Simulation summary

SiO2 on the polar faces of GaN, O atom (bonded to 4 Ga at 1.91 to 2.08 Å; 0.2 Å from the defect's centre; 1.4 Å into the GaN from the interface at the Ga face (0001) of GaN) at an N vacancy (charge +3; 1.3 Å into the GaN from the interface at the Ga face (0001) of GaN) in a stack | PBEsol ΔSCF on HSE06 geometries (remark: atoms' shifts narrowly missed their lab check; one small model of the interface; includes a wider rearrangement of the stack; atoms move off their sites; includes this model's interface dipole) | screening contribution to the O 1s binding-energy shift with respect to the average inside the a-SiO₂ without the defect: -2.05 eV
gas-phase reaction of ScBr₃ with CH₃C(O)OH to form Sc(CH₃C(O)O)Br₂ by proton transfer and HBr elimination | r²SCAN-D4//ωB97X-D3(BJ) (remark: the same calculation in ωB97M-V missed its lab check on activation energies; the saddle lies below the separated products) | Δ‡H at 298 K (singlet PES, referenced to separated reactants): -87.1 kJ/mol
reaction of the F⁻ anion with Ge(OH)F₂–SiH₃ (model compound for SiGe) that cleaves the Ge–Si linkage in water, plus 3 explicit H2O, etchant conc. 1 M, proceeding associatively | ωB97M-V/SMD//B3LYP-D4 (remark: this method missed its lab check) | electronic energy change on forming the reactant complex from the isolated reactants: -56.0 kJ/mol | electronic energy of INT (adduct) relative to infinitely separated reactants: -80.2 kJ/mol | electronic energy of the second transition state relative to the separated reactants (Ge-O forms, Ge-Si breaks and H transfer): 82.0 kJ/mol | E_elec(PC) rel. to isolated reactants: -98.6 kJ/mol
cubic MgO in No. 225, recoiling O atom, 184-atom simulation box at 0 K, one trajectory at recoil energy 81 eV, 6 bonded Mg neighbours, knock-on along [0.63 1 -0.58] at 40° to the direction towards one of them, Mg atom 3.5 Å forward along the recoil axis and 0.9 Å off it | r²SCAN molecular dynamics | kinetic energy of the primary knock-on atom at 2.52 fs: 76.79 eV | kinetic energy of the primary knock-on atom at 3.62 fs: 72.35 eV | kinetic energy of the primary knock-on atom at 5.5 fs: 64.81 eV | kinetic energy of the primary knock-on atom at 8.3 fs: 58.74 eV | kinetic energy of the primary knock-on atom at 12.49 fs: 27.39 eV | kinetic energy of the primary knock-on atom at 18.54 fs: 17.31 eV
the gas-phase dissociation Mg(NHMe)(NEtMe) → Mg(NEtMe) + NHMe | B2GP-PLYP-D3(BJ)//ωB97X-D3(BJ) (remark: not checked against measurements) | BDE(0 K): 3.16 eV
α-cristobalite SiO2(101) with 4.9 single silanols per nm², etch step (*NH)Si(CH3)3 + HF(g) → *NH2 + SiF(CH3)3(g) (HF breaking the last Si-N back bond), 1.63 nm² cell | r²SCAN+rVV10 (remark: not checked against measurements) | reaction energy from separated reactants to separated products: -0.73 eV | energy change on forming the adsorbed products from the separated reactants: -1.25 eV | desorption energy of the gas-phase product: 0.52 eV
the aqueous cleavage of the Si-O bond of Si(OH)2-O in the ring Si(OH)2O(SiH2O)3 (a cluster model of SiO2) by F⁻ with NH4⁺, 3 further explicit waters, etchant at 1 mol/L, its parts already together, associative path | ωB97M-V/SMD//B3LYP-D4 (remark: this method missed its lab check; the change with temperature is unreliable) | Gibbs free energy barrier at 80 °C (largest rise from the reactants or any preceding minimum): 71.7 kJ/mol | log10 of the reaction rate per bond in 1/s from the Eyring equation at 80 °C with the preassociated etchant complex at 1 M: 2.3
the aqueous oxidation of the Ge-Si bond of GeH(OH)2-SiH3 (a cluster model of SiGe) by ClO⁻, 3 further explicit waters, etchant at 1 mol/L, multistep oxidation | LC-ωPBE-D3(BJ)/SMD//B3LYP-D4 (remark: this method missed its lab check; only the oxidant's O transfer was searched, and its Cl transfer may be much faster; ωB97M-V's barriers for Ge and SiGe are far above those from measured etch rates) | Gibbs free energy barrier at 25 °C (largest rise from the reactants or any preceding minimum): 76.2 kJ/mol | base-10 logarithm of the per-bond Eyring rate in s⁻¹ at 25 °C and an etchant concentration of 1 mol L⁻¹: -0.6
hexagonal Re in No. 194, K on a lattice site (K(Re)) | optB86b-vdW on r²SCAN geometries (remark: not checked against measurements; may not be converged with the cell's size) | dissolution energy of K, referenced to bulk K: 7.45 eV
added Mg atom in a-WSi₂, initially placed in the largest voids and relaxed, averaged over sites | RPBE on r²SCAN geometries (remark: not checked against measurements; a learned potential made the glass) | E_sol (ref. bulk Mg): 0.07 eV
Cr monomer at an A step (square microfacet) on Pt(111) | transition-state theory on RPBE with PBEsol's prefactor (remark: the same calculation in r2SCAN+rVV10 missed its lab check on barriers) | Γ_hop per path for step descent at 25 °C: 900000 s⁻¹ | Γ_hop per path for step descent at 100 °C: 1.8e+07 s⁻¹ | Γ_hop per path for step descent at 250 °C: 5.4e+08 s⁻¹ | Γ_hop per path for step descent at 400 °C: 3.6e+09 s⁻¹
fluorinated wurtzite ZnO(10-10), with 11.9 F per nm², ligand transfer F* + B(OCH3)3 → OCH3* + BF(OCH3)2, which hands OCH3 to a top Zn atom (originally bonded to 4 F and 1 O), 1.34 nm² cell | r²SCAN+rVV10 (remark: this method missed its lab check on barriers; a higher saddle may lie on the way; a lower path may exist; the saddle covers only part of the step; the surface is metastable, as it has a lower form) | reverse barrier from the adsorbed products: 0.02 eV
wet-etch step in which H₃PO₄ in water breaks the Ge-O bond of the GeO₂ cluster model Ge(OH)₃-OGe(OH)₃, plus 6 explicit H2O, etchant conc. 1 M, proceeding associatively | ωB97M-V/C-PCM//B3LYP-D4 (remark: this method missed its lab check; the change with temperature is unreliable; B3LYP-D4 and ωB97M-V disagree, so the saddle may be misplaced) | base-10 logarithm of the per-bond Eyring rate in s⁻¹ at 80 °C and an etchant concentration of 1 mol L⁻¹: 2.4 | base-10 logarithm of the per-bond Eyring rate in s⁻¹ at 160 °C and an etchant concentration of 1 mol L⁻¹: 1.8
hydroxylated monoclinic ZrO2(001), with 7.5 bridging OH per nm², C atom (in C6H17HfN2O; bonded to 2 H, N and C; one of 2 alike) of the adsorbed product of the step O-Hf(NEtMe)3* + H2O → O-Hf(NEtMe)2(OH)* + HNEtMe (earlier: Hf(NEtMe)4 binds at O-H and loses NEtMe as HNEtMe), coverage 0.93 per nm² | HSE06 ΔSCF on r²SCAN+rVV10 geometries (remark: its lab check passed, but had no case like this; the product may have lower forms) | C 1s binding energy (referenced to the vacuum level of the adsorbate-free surface, calibrated to one measured line): 290.27 eV
a shorted capacitor of polar (Pca21) Hf0.5Zr0.5O2 (001) between Si-ended CoSi2(001) electrodes, 8 cation planes thick, ordered alloy, fluorite-type CoSi2 strained to fit the film, abrupt single-domain model, polarization counted from cubic fluorite, with 1/2 O added for each outermost cation at its top interface, polarized away from the top interface | RPBE on r²SCAN+rVV10 geometries (remark: the same calculation in HSE06 missed its lab check; the electrode is strained by up to 5.1%) | n-type SBH (polarization away from the interface): 2.29 eV | n-type SBH (polarization into the interface): 1.53 eV | p-type SBH (polarization away from the interface): 1.83 eV | hole barrier height for polarization directed toward the interface: 2.60 eV
hydrogen at a Σ7 (321)[1̄11] symmetrical tilt grain boundary in body-centered cubic tungsten, interstitial occupancy, solute areal density of 1.06×10¹⁴ cm⁻² | r²SCAN + Landauer transport (remark: this method missed its lab check on pure metals' clean boundaries; may not be converged) | change in specific resistance relative to the clean grain boundary: -0.010 fΩ m² | areal resistance: 1.16 fΩ m² | mean probability of electron backscattering at the interface: 49.1 % | area-normalised Landauer conductance, G/A: 0.4235 ×10¹⁵ S/m²
CH₃CH₂OH* dissociation to CH₃CH₂O* and H* on Ir(111) with 1.9 preadsorbed methylcyclopentadienyl groups per nm², periodic surface cell of 1.61 square nanometres | RPBE//rev-vdW-DF2 (remark: not checked against measurements) | ΔE_r (each adsorbed species calculated separately): 0.16 eV
Ge, Cd on a lattice site (Cd(Ge)), at the measured lattice, charge 0, spin 1, about C3v symmetry, nucleus: Ge with 3 Ge at 2.41 to 2.44 Å and 1 Cd at 2.57 Å, with the most spin, mean of 3 alike | HSE06 (remark: probably depends on the cell's size; sensitive to the k-mesh) | net spin within the atom's Voronoi cell: 0.184 electrons | N_s↑ − N_s↓ in the atom's PAW sphere: 0.008 electrons | l = 1 component of the spin population in the atom's PAW sphere: 0.103 electrons | N_d↑ − N_d↓ in the atom's PAW sphere: 0.003 electrons
hexagonal Ru in No. 194, vacancy-mediated migration of Ca, occupying the Ru lattice site, associated with a missing Ru atom | RPBE on r²SCAN geometries (remark: the same calculation in r2SCAN missed its lab check on differences between solutes) | activation energy for diffusion including vacancy formation, thermal equilibrium vacancies: 3.94 eV | activation energy of diffusion at a fixed vacancy concentration: 1.29 eV
Al4Sb3As in P-43m, interstitial P, an ordered alloy | r²SCAN+rVV10 with HSE06 band edges (remark: a lower state may be missing; spin-orbit coupling matters here, and is left out) | charge-state transition level (+1/-1) referenced to the VBM: 0.61 eV | charge-state transition level (+1/-1) under the CBM: 0.81 eV
GaP, Nb-on-Ga substitution (Nb(Ga)), minimum-energy configuration at every charge state | HSE06 (remark: the spin is unsure; not checked against measurements) | thermodynamic transition level ε(0/-1) relative to the valence band maximum at a hydrostatic volumetric strain of -1.5%: 2.134 eV | thermodynamic transition level ε(0/-1) relative to the valence band maximum at a hydrostatic volumetric strain of +1.5%: 2.154 eV | defect level (0/-1) above E_v with -2% biaxial strain in the (001) plane, in the energetically preferred orientation: 1.986 eV | (0/-1) charge transition level above the VBM at -1% strain under uniaxial stress along [110], most favorable defect orientation: 2.066 eV | (0/-1) charge transition level above the VBM at +1% strain under uniaxial stress along [110], most favorable defect orientation: 2.102 eV
amorphous Ga-Zn oxide (Ga:Zn = 2:1), Zn atom (with a share of the trapped electrons; neighbours O at 1.89, 1.98 and 2.48 Å; nearest metal Ga at 2.30 Å; 4.29 Å from the defect) at an O vacancy holding one H (charge -1; as H on metal; the missing O was bonded to 3 Ga; nearest metals Ga at 1.5 Å, Ga at 2.0 Å, Zn at 2.7 Å, Ga at 2.8 Å and Zn at 3.4 Å) | LAK on r²SCAN geometries (remark: such values missed their lab check; a learned potential made the glass; metals trap two of the electrons; the sign means little, as η is near 1) | C_Q (e²qQ/h) of ⁶⁷Zn: 42.7 MHz | electric-field-gradient (EFG) asymmetry η: 0.99
N migration toward the interior of IrAl at its Al/Ir-terminated (110) facet, 5.9 nitrogen adatoms per square nanometer (3 per cell), all left on the surface but the most weakly bound, which moves from its best surface site to its best buried site no deeper than 2.15 Å | rev-vdW-DF2 (remark: not checked against measurements; the layer reconstructs the surface, and other reconstructions may be lower; metastable, as a structure with two adatoms bonded lies lower; a lower route may have been missed; the saddle leads to a state with another adatom moved) | overall activation barrier E_a (not ZPE-corrected): 1.78 eV | shift in activation energy due to zero-point vibrations: -0.01 eV | attempt frequency ν_0 (T = 300 °C): 6e+12 s⁻¹
a-InGaZnO₄ model prepared by cooling at 3 K/ps, O atom (neighbours Ga at 1.86 Å (which has 4 O), Ga at 1.86 Å (5 O), Zn at 1.93 Å (4 O)), defect-free quenched configuration #6, spectral broadening 1 eV, measured ZnO peak used as the energy calibration standard | r²SCAN with half a core hole (remark: such values missed their lab check; a learned potential made the glass) | E_onset (O K-edge, σ = 0.25 Mb): 532.67 eV | intensity-weighted mean energy of the O K-edge absorption (528–548 eV): 539.38 eV | photon energy of the 1st of 3 absorption maxima at the oxygen K edge: 536.1 eV | E_peak (O K-edge XAS, 2nd of 3 peaks): 537.9 eV | O K-edge XAS peak energy E_peak (3rd of 3): 542.3 eV
reaction Cu(vtms)* → Cu* + vtms* on Al/Cu-terminated θ-CuAl2(101), vtms: vinyltrimethylsilane, SiC5H12 | harmonic transition-state theory on optB88-vdW//rev-vdW-DF2 (remark: the same calculation in rev-vdW-DF2 missed its lab check on barriers; the saddle has no imaginary mode on a rigid slab) | log10 of the forward rate constant in s⁻¹ at 200 °C: 9.2 | log10 of the forward rate constant in s⁻¹ at 300 °C: 9.8 | log10 of the forward rate constant in s⁻¹ at 400 °C: 10.1 | log10 of the reverse rate constant in s⁻¹ at 300 °C, per site at unit coverages: 8.4
HfO₄Zr in No. 7, Ti-on-Hf substitution (Ti(Hf)), spin-polarized, total moment 0 μB at charge state 0 and 1 μB at charge state -1 | r2SCAN (remark: such values missed their lab check) | relaxation energy in charge state 0, from the equilibrium geometry of charge state -1: 0.93 eV | electron–phonon coupling strength (Huang–Rhys factor) in charge state 0, from the geometry of charge state -1: 17 | effective phonon energy ħΩ in charge state 0, along the 0/-1 configuration coordinate: 47 meV | relaxation energy in charge state -1, from the equilibrium geometry of charge state 0: 0.90 eV | electron–phonon coupling strength (Huang–Rhys factor) in charge state -1, from the geometry of charge state 0: 18 | effective phonon energy ħΩ in charge state -1, along the 0/-1 configuration coordinate: 44 meV
amorphous oxide with a metal composition of In:Ga:Zn = 2:1:2, O atom (bonded to 3 In; 3.47 Å from the defect) at interstitial H (charge +1; as a hydroxyl; nearest metals Zn at 2.5 Å, Zn at 2.6 Å, In at 2.8 Å, In at 2.8 Å and In at 3.2 Å) | HSE06 on r²SCAN geometries (remark: such values missed their lab check; a learned potential made the glass; includes a lasting rearrangement of the glass) | C_Q(¹⁷O): 4.87 MHz
non-crystalline As₂Se₃, reaction As-Se + HCl → As-Cl + H-Se of one molecule with one As-Se bond, at one 2.43 Å bond picked for a low transition state and for a low product, with the attacked As bonded to 3 Se, and the leaving Se to 2 As at an angle of 88° to the bond, in the product | r²SCAN+rVV10 (remark: a learned potential made the glass) | Bader atomic charge Q of the attacked arsenic centre: 0.77 e | Bader charge on the leaving Se atom: -0.13 e | atoms-in-molecules (AIM) net charge of the molecule's chlorine: -0.52 e | Bader charge on the transferred H atom: 0.00 e
Ru₇₂Mo₁₈N₁₀ (amorphous), quenched from the melt | LDA on PBEsol geometries (remark: a learned potential made the glass) | density of states at the Fermi level: 0.85 states/(eV atom)
polar o-ZrO₂ with 6.25% of the cations replaced by Sn, epitaxially strained to the (111) plane of the polar phase at -2% biaxial strain, in its own lowest-energy orientation, single Zr₃₀Sn₂O₆₄ SQS | LDA (remark: not checked against measurements) | relative energy (polar Pca2_1 film = 0): -0.4 meV per formula unit
amorphous Al2O3 on amorphous In3GaZn2O8, O atom (bonded to 1 Ga at 1.91 Å, 1 Zn at 1.94 Å and 1 In at 2.24 Å; 3.0 Å from the defect's centre; 2.6 Å into the amorphous In3GaZn2O8 from the interface) at an O vacancy with added N (charge +1; 0.1 Å into the amorphous In3GaZn2O8 from the interface) in a stack | r²SCAN ΔSCF on HSE06 geometries (remark: atoms' shifts narrowly missed their lab check; one small model of the interface) | ΔE_B(O 1s) relative to the same atom in the defect-free system: 0.23 eV
reaction TiCpCl3* → TiCl3* + (Cp)* on Si-terminated C54-TiSi2(111) precovered with 3.3 (Cp) per nm², periodic surface cell of 1.82 square nanometres | RPBE//rev-vdW-DF2 (remark: only an estimate, as no saddle converged) | saddle-point energy with respect to the gaseous reactant: 3.64 eV